Simulation summary

| compound | space group | system | functional | remark | result |
|---|---|---|---|---|---|
| CoCp(CO)2 adsorbed on aminated monoclinic HfO2(001), with 3.8 bridging NH2 and 3.8 bridging OH per nm² | - | intact molecule, surface coverage 0.95 nm^-2 | rev-vdW-DF2//r²SCAN+rVV10 | not checked against measurements; the surface is metastable, as it has a lower form; at best metastable, as a reacted form is lower in r2SCAN+rVV10 | adsorption energy (negative if bound) -0.56 eV |
| substitutional Si at the Ga dangling-bond site (three N neighbours) near the interface between Si$_3$N$_4$ and the polar faces of GaN | - | Si$_3$N$_4$/GaN interface 1, gallium-polar (0001) orientation of the GaN, 0.6 Å into the GaN | r2SCAN | one site in one model; the same calculation in HSE06 missed its lab check | ε(+2/+1) − E$_{VBM}$, GaN 1.00 eV; ε(+1/0) − E$_{VBM}$, GaN 1.76 eV |
| 4H-silicon carbide | P6$_3$mc, hexagonal | defect pair of Si-site B and Si-site Mg, Si(k) and Si(k) sites, total magnetization 3 μ_B (q = 0) and 2 μ_B (q = -1), metastable structure at q = -1 | r2SCAN | the spin is unsure; such energies were too low in their lab check | vertical emission energy for radiative capture of an electron by the defect in charge state 0 1.99 eV; vertical photoionization energy for electron emission from charge state -1 2.40 eV; vertical emission energy for radiative hole capture at charge state -1 0.21 eV; vertical photoionisation energy for hole release from charge state 0 0.62 eV |
| additional rhodium atom in the amorphous Na$_2$Si$_2$O$_5$ matrix | - | charge state +2, ground-state site in each structural model, averaged over models | r2SCAN | a learned potential made the glass | net Bader charge of Rh 0.98 e; total magnetisation 1 μ_B |
| amorphous InGaO_x (In/Ga = 1/5) | - | O atom (bonded to 3 Ga; 1.87 Å from the defect) at an O vacancy with one H 3.2 Å away (charge -1; as H on metal; the missing O was bonded to 3 Ga; the metals nearest to the vacant site are Ga at 1.6 Å, In at 1.8 Å, Ga at 2.1 Å, Ga at 3.1 Å and Ga at 3.4 Å) | HSE06 on r²SCAN geometries | such values missed their lab check; a learned potential made the glass; metals trap two of the electrons, and in HSE06 such forms are almost never as stable as charge +1 | ¹⁷O quadrupolar coupling constant C_Q 5.92 MHz |
| a-SiO$_2$ carrying 1.4 free OH nm⁻² | - | reaction Si(HCOO)3* + HCOOH(g) → Si(HCOO)4* + H* (on O) at a top Si atom (originally bonded to 4 O), 1.45 nm² surface cell | RPBE//r²SCAN+rVV10 | not checked against measurements; a state is an ion pair, not a neutral adsorbed molecule; a state may be metastable; another Si also takes a fifth neighbour, which the equation doesn't show; one patch of a glass that a learned potential made; the site is in a strained three-membered ring; the surface is metastable, as it has a lower form | reaction energy for uptake of the ligand 0.37 eV |
| the reaction MoCp(CO)2(NO)* + H* → Mo(CO)2(NO)* + CpH* on Mo(111) | - | - | optB88-vdW//rev-vdW-DF2 | this method puts whole depositions too far uphill; an adsorbate's ring lies on the surface, and has nearly left its metal | Δ$_r$E for separately adsorbed species 0.50 eV |
| gaseous Ti(CH3)3Cl | - | - | ωB97X-D3(BJ) | - | μ$_{tot}$ 2.11 D |